Formula	System	Method	Remark	Result
the reaction Al(CH3)* → Al* + CH3* on W(110)	-	r²SCAN+rVV10//rev-vdW-DF2	this method puts whole depositions too far uphill	reaction energy (each species adsorbed separately) -0.17 eV
elementary step RhCl(CO)2* + * → RhCl(CO)* + CO* on Rh(111)	-	optB88-vdW//rev-vdW-DF2	this method puts whole depositions too far uphill	reaction energy (each species adsorbed separately) -0.37 eV
a-HfO2 (6.7 OH/nm²)	reaction [C2H5S]* + Hf(NMe2)4 → NMe2* + [C2H5S]Hf(NMe2)3 (Hf(NMe2)4 = tetrakis(dimethylamido)hafnium) at a full inhibitor layer of ethanethiol (bound by EtSH + OH* → C2H5S* + H2O; 3.3 per nm²), less one molecule per cell,, 1.19 nm² cell	ωB97M-V//r²SCAN+rVV10	not checked against measurements; in the adsorbed product the ligand only bridges to the surface; one patch of a glass that a learned potential made	reaction energy (from the separated reactants to the adsorbed products) -1.22 eV
amorphous phosphosilicate with a 1:8 phosphorus-to-silicon atom ratio (represented by Si32P4O74)	reaction Si-O + HCl → Si-Cl + H-O of one molecule with one Si-O bond, at one 1.63 Å bond picked for a low product, with the attacked Si bonded to 4 O, and the leaving O to 2 Si at an angle of 137° to the bond	r²SCAN on r²SCAN+rVV10 geometries	the same calculation in r2SCAN+rVV10 missed its lab check on reaction energies; the glass is a bond-switching model	reaction energy (from the free gas and the empty glass, negative if favourable) -0.02 eV
NH3* dissociation to NH2* + H* at the (111) surface of iridium	-	rev-vdW-DF2	not checked against measurements	reaction energy (each species adsorbed separately) 0.30 eV
clean Mo(110)	reaction MoO2Cl2 → MoOCl2* + O* at a full inhibitor layer of acetic acid (bound by AcOH → C2H3O* + O* + ½ H2; 3.9 per nm²), 1.54 nm² cell	optB88-vdW//r²SCAN+rVV10	not checked against measurements	reaction energy (from the separated reactants to the adsorbed products) -2.37 eV
a-SiO2 (4.1 OH/nm²)	reaction O-[C3H9Si]* + Ru(EtCp)(dmpd) → O-Ru(EtCp)* + [C3H9Si]dmpd (Ru(EtCp)(dmpd) = (2,4-dimethylpentadienyl)(ethylcyclopentadienyl)ruthenium) at a full inhibitor layer of (dimethylamino)trimethylsilane (bound by SiMe3(NMe2) + H* → SiC3H9* + C2H7N; 2.8 per nm²), less one molecule per cell,, 1.45 nm² cell	rev-vdW-DF2//r²SCAN+rVV10	not checked against measurements; one patch of a glass that a learned potential made; the separated products may be too high; the slab has a lower form	reaction energy (from the separated reactants to the separated products) 2.93 eV
the reaction CHCO* → CHC* + O* on Pt(111)	-	r²SCAN+rVV10//rev-vdW-DF2	not checked against measurements	reaction energy (each species adsorbed separately) 1.31 eV
NH2N* → NHN* + H* on the Mo/N-terminated β-Mo2N(001) surface	-	rev-vdW-DF2	not checked against measurements	reaction energy (each species adsorbed separately) -0.71 eV
clean Cu(111)	reaction Hf(OiPr)4 → Hf(OiPr)3* + OiPr* (Hf(OiPr)4 = tetraisopropoxohafnium) at a full inhibitor layer of acetylacetone (enol) (bound by Hacac → C5H7O2* + ½ H2; 2.7 per nm²), 1.48 nm² cell	rev-vdW-DF2//r²SCAN+rVV10	not checked against measurements; a product has no bond to the surface, and might desorb; includes a rearrangement of the surface; the inhibitors move aside, over an unknown barrier	reaction energy (from the separated reactants to the adsorbed products) -1.41 eV
Ru(acac)(CO)* → Ru(CO)* + acac* on Ru(10-15)	acac: acetylacetonate	optB88-vdW//rev-vdW-DF2	this method puts whole depositions too far uphill	reaction energy (each species adsorbed separately) -0.14 eV
amorphous Si3N4 with 4.3×10¹⁴ cm⁻² NH2 and 4.3×10¹⁴ cm⁻² NH	reaction NH2* + Hhfac → hfac* + NH3 (Hhfac = hexafluoroacetylacetone (enol)), 1.16 nm² cell	optB88-vdW//r²SCAN+rVV10	not checked against measurements; its edge-sharing tetrahedra may be unusually reactive; one patch of a glass that a learned potential made; the slab has a lower form	reaction energy (from the separated reactants to the adsorbed products) -0.92 eV; reaction energy (from the separated reactants to the separated products) -0.79 eV; desorption energy of the gaseous product 0.13 eV
the reaction HCO* → CO* + H* on Al/Co-terminated CoAl(110)	-	rev-vdW-DF2	not checked against measurements	reaction energy (each species adsorbed separately) -1.13 eV
clean (110) facet of rutile-structured TiO2	etch step *OH + *OH → *O + H2O(g) (H2O forming from OH and a neighbouring OH; once the site has reacted with 2 HF), 1.15 nm² cell	rev-vdW-DF2//r²SCAN+rVV10	not checked against measurements; sensitive to the slab's thickness; the initial surface may have a lower form	reaction energy (to the separated products) 1.85 eV; reaction energy (to the adsorbed products, before desorption) 0.40 eV
reaction NbHCp2* → NbCp2* + H* on Si-terminated NbSi2(10-12)	-	rev-vdW-DF2	this method puts whole depositions too far uphill	reaction energy (each species adsorbed separately) -0.01 eV
CH3C(CH2)NC* dissociation to CH3C(CH)NC* + H* at the (111) surface of nickel	-	optB88-vdW//rev-vdW-DF2	not checked against measurements	reaction energy (each species adsorbed separately) -0.04 eV
the reaction chain-C6* → 2 CCC* on Si-terminated TaSi2(10-12)	chain-C6: a chain of bare carbon atoms	rev-vdW-DF2	not checked against measurements; the surface itself rearranges	reaction energy (each species adsorbed separately) -0.22 eV
surface decomposition of AlClI* to AlI* + Cl* on the Al termination of θ-CuAl2(001)	-	optB88-vdW//rev-vdW-DF2	this method puts whole depositions too far uphill	reaction energy (each species adsorbed separately) 0.20 eV
reaction Ti(N(CH3)2)2(NH2)(Cp)* → Ti(N(CH3)2)(NH2)(Cp)* + N(CH3)2* on N/Ti-terminated TiN(100)	-	optB88-vdW//rev-vdW-DF2	this method puts whole depositions too far uphill	reaction energy (each species adsorbed separately) -0.55 eV
clean 2×1-reconstructed Si(001) surface containing rebonded SB steps	reaction SiCl2(g) → SiCl2* (addition to dangling bonds; the Si atom bridges the two sites) at the two atoms of the upper terrace's last dimer (bare Si and bare Si), 4.73 nm² cell	RPBE//r²SCAN+rVV10	not checked against measurements; the steps were kept buckled, though a level form with spins is lower in some methods	reaction energy (from the separated reactants to the product) -1.87 eV
SiCl2F(a) → SiCl2(a) + F(a) on the Si-terminated (112) face of the tetragonal polymorph of MoSi2	-	r²SCAN+rVV10//rev-vdW-DF2	not checked against measurements	reaction energy (each species adsorbed separately) -0.22 eV
Al–F bond cleavage in Al(N(CH3)2)F2* yielding Al(N(CH3)2)F* and F* on the Al/Ir termination of IrAl(110)	-	rev-vdW-DF2	this method puts whole depositions too far uphill	reaction energy (each species adsorbed separately) 0.75 eV
reaction SiH3OH* → SiH3* + OH* on Ru/Si-terminated CsCl-type RuSi(110)	-	r²SCAN+rVV10//rev-vdW-DF2	not checked against measurements	reaction energy (each species adsorbed separately) 0.80 eV
reaction N2* → 2 N* on Al-terminated γ-TiAl(110)	-	RPBE//rev-vdW-DF2	not checked against measurements	reaction energy (each species adsorbed separately) -2.77 eV